DFT results

Calculations on zinc-blende cadmium selenide (F-43m) (uniaxial strain ε = -1.5% along [110]) with DFT-PBEsol yield a minimum optical phonon frequency ω_min at the Γ point (imaginary modes negative) of 167.0 cm⁻¹.

With vdW-DF3-opt1, we obtain for NiAs-type NbS (P63/mmc) (+1.5% biaxial strain in the (10-10) plane) a minimum optical phonon frequency ω_min at the Γ point (imaginary modes negative) of 136.3 cm⁻¹.